First-principles data

| compound | space group | system | method | remark | defect formation energy [eV] |
|---|---|---|---|---|---|
| Cl2F2Tc | Cmmm | V_Tc^{0} center, relative to the pure elements, supercell of 30 atoms | rev-vdW-DF2 | doubtful: it includes the strain energy of another functional's geometry | 5.73 |
| In3GaAs4 | R3m | neutral Ga vacancy (site 1 of 2), 48-atom cell, from the pure elements | DFT (r2SCAN) | - | 3.66 |
| Ca2HfSb4Zr | P2/m | Hf_Zr^{0} center, relative to the pure elements, supercell of 32 atoms | AM05 | doubtful: it includes the strain energy of another functional's geometry | 0.33 |
| Nb2BGe | P63/mmc | neutral Nb vacancy, 32-atom cell, from the pure elements | WC | doubtful: it includes the strain energy of another functional's geometry | 4.87 |
| CZn | P-3m1 | V_C^{0} center, supercell size: 36 atoms, chemical potential limit: C-rich | PET-OMAD-S (machine-learned potential) | doubtful: it includes the strain energy of another functional's geometry | 6.53 |
| AlN6Sc4Y | Cm | V_N^{0} center (next to 2 Al and 4 Sc), relative to the pure elements, supercell of 24 atoms | SevenNet-0 (machine-learned potential) | - | 3.27 |
| N2SSnY4 | P-6m2 | V_N^{0} center, relative to the pure elements, supercell of 32 atoms | DFT (r2SCAN) | - | 4.74 |
| Br6Ca2Mn | - | V_Br^{0} center (next to 3 Ca) in a sheet, relative to the pure elements, supercell of 27 atoms | DFT-LDA | doubtful: it includes the strain energy of another functional's geometry | 4.05 |
| Cd2Mg2Te5Zn | Cm | V_Cd^{0} center (site 2 of 2), relative to the pure elements, supercell of 40 atoms | DFT-LDA | doubtful: it includes the strain energy of another functional's geometry | 2.82 |
| Ge3N8Zr3 | Imm2 | Li_i^{0} center, relative to the pure elements, supercell of 28 atoms | DFT-LDA | doubtful: it includes the strain energy of another functional's geometry | -1.10 |
| AuCu3Sn4Sr2 | P-4m2 | V_Sr^{0} center, relative to the pure elements, supercell of 30 atoms | DFT (r2SCAN) | - | 3.47 |
| Mg3O4Zn | Imm2 | V_O^{0} center (site 1 of 3), relative to the pure elements, supercell of 32 atoms | DFT (r2SCAN) | - | 5.44 |
| AgCu8Se6 | R-3 | Cu_i^{0} center, relative to the pure elements, supercell of 30 atoms | DFT (PBEsol) | - | 0.27 |
| CSi3Sn | R3m | V_Si^{0} center (site 6 of 6), relative to the pure elements, supercell of 40 atoms | optB88-vdW | doubtful: it includes the strain energy of another functional's geometry | -1.43 |
| Ca3Zn | Cmcm | Zn_i^{0} center, supercell size: 24 atoms, chemical potential limit: Ca-rich | WC | doubtful: it includes the strain energy of another functional's geometry | 0.33 |
| InNScZr2 | P4/mmm | V_N^{0} center, relative to the pure elements, supercell of 30 atoms | hybrid DFT (HSE06) | doubtful: it includes the strain energy of another functional's geometry | 3.91 |
| Ga6Al2AsSb7 | P3m1 | neutral As-on-Al antisite (site 1 of 2), 48-atom cell, from the pure elements | DFT (PBEsol) | - | 1.38 |
| FeNiZn2 | P4mm | neutral Fe-on-Zn antisite (next to 4 Ni and 8 Zn), 32-atom cell, from the pure elements | DFT (r2SCAN) | doubtful | 0.43 |
| BrCl3Cs4 | Pm-3m | V_Cs^{0} center (next to 2 Br and 4 Cl), relative to the pure elements, supercell of 32 atoms | DFT (PBEsol) | - | 5.07 |
| Cd3S4Zn | Amm2 | V_S^{0} center (next to 2 Cd and 2 Zn), relative to the pure elements, supercell of 32 atoms | DFT (r2SCAN) | - | 3.31 |
| BaI4O12Pd | P1 | V_O^{0} center (site 4 of 12), relative to the pure elements, supercell of 36 atoms | r²SCAN+D3(BJ) | - | 1.81 |
| CePdSb2 | P4/nmm | V_Sb^{0} center (4-fold site), relative to the pure elements, supercell of 32 atoms | DFT (PBEsol) | - | 2.31 |
| Ba3SSe2 | P-3m1 | S_Se^{0} center, relative to the pure elements, supercell of 24 atoms | WC | doubtful: it includes the strain energy of another functional's geometry | -0.07 |
| N4Zr3 | R-3m | V_Zr^{0} center (6-fold site), supercell size: 28 atoms, chemical potential limit: N-rich | r²SCAN+rVV10 | - | 6.80 |
| Cd2CsKSb2 | P-3m1 | Sb_Cd^{0} center, relative to the pure elements, supercell of 24 atoms | SevenNet-l3i5 (machine-learned potential) | - | 0.45 |
| Ni7P4Sc3 | C2/m | V_Ni^{0} center (site 4 of 4), relative to the pure elements, supercell of 28 atoms | DFT (r2SCAN) | - | 1.26 |
| CaFe2Al3 | Cmcm | neutral N interstitial, 24-atom cell, from the pure elements | MACE-MPA-0 (machine-learned potential) | - | -1.19 |
| Hf2N4NbZr | Pmm2 | Nb_Zr^{0} center, relative to the pure elements, supercell of 32 atoms | DFT (PBEsol) | - | 1.44 |
| AlAs3Ga7N5 | Cm | Ga_As^{0} center (site 1 of 3), relative to the pure elements, supercell of 32 atoms | DFT (PBEsol) | doubtful: it relaxed to a cell whose proportions differ from the given one's by over 8% | 0.92 |
| La3S8Y5 | R-3m | V_La^{0} center, relative to the pure elements, supercell of 32 atoms | BEEF-vdW | doubtful: it includes the strain energy of another functional's geometry | 1.39 |
| Ga3InSTe3 | P3m1 | In_i^{0} center, relative to the pure elements, supercell of 32 atoms | HSE06+D3(BJ) | doubtful: it includes the strain energy of another functional's geometry | 1.29 |
| Ni2TeY2 | P-6m2 | Ni_i^{0} center, relative to the pure elements, supercell of 35 atoms | r²SCAN+rVV10 | doubtful: it includes the strain energy of another functional's geometry | 0.55 |